- P on Si's site with added H near the interface of HfO2/SiO2 on Si0.75Ge0.25(001) strained to Si, 3.1 Å into the Si0.75Ge0.25 from interface 1, the upper (001) face of Si0.75Ge0.25 against SiO2: HSE06 (remark: one site in one model; a metastable level; the passivant doesn't stay bonded at the defect; its depth differs with its charge; this method missed its lab check) thermodynamic charge-state transition energy (+2/+1) from the valence band top of Si0.75Ge0.25 0.15 eV
- Si₂Ge≡Si• centre near the interface of SiO2 on Si0.75Ge0.25(110) pseudomorphically strained to Si, 0.9 Å deep in Si0.75Ge0.25, measured from interface 2: HSE06 (remark: one site in one model; one charge is only metastable; this method failed its lab check on Si and SiC) thermodynamic charge-state transition energy (+1/0) from the valence band top of Si0.75Ge0.25 -0.03 eV
- H_i near the pseudomorphic Si0.75Ge0.25/Si(001) interface, 4.1 Å into Si0.75Ge0.25 from interface 1, bonded to 1 Ge + 1 Si at charge +1 and to 1 Si at charge -1: HSE06 (remark: one site in one model; a metastable level; this method missed its lab check) thermodynamic charge-state transition energy (+1/0) from the valence band top of Si0.75Ge0.25 0.67 eV, thermodynamic transition level (+1/0), energy below the conduction band edge of Si0.75Ge0.25 0.24 eV, +1/0 CTL with respect to the VBM of Si 0.93 eV, Ec − E(+1/0), Si 0.19 eV, thermodynamic charge-state transition energy (0/-1) from the valence band top of Si0.75Ge0.25 0.26 eV, thermodynamic transition level (0/-1), energy below the conduction band edge of Si0.75Ge0.25 0.66 eV